Computed values

ωB97X-D3(BJ) predicts that gaseous FNO2 (name: nitryl fluoride) has a harmonic wavenumber (mode 1 of 6 in ascending order) of 600 cm-1, a harmonic wavenumber (mode 2 of 6 in ascending order) of 637 cm-1, a harmonic wavenumber (mode 3 of 6 in ascending order) of 794 cm-1, a harmonic wavenumber (mode 4 of 6 in ascending order) of 873 cm-1, a harmonic wavenumber (mode 5 of 6 in ascending order) of 1408 cm-1 and a harmonic wavenumber (mode 6 of 6 in ascending order) of 1901 cm-1.